C17H12ClNO5 (P-1, No. 2) | r2SCAN+rVV10 | electrons per atom (filled shells, N 2p) 3.2 | band centre from the valence band top (filled shells, N 2p) -6.04 eV | electrons per atom (filled shells, Cl 3p) 5.1 | band centre from the valence band top (filled shells, Cl 3p) -3.10 eV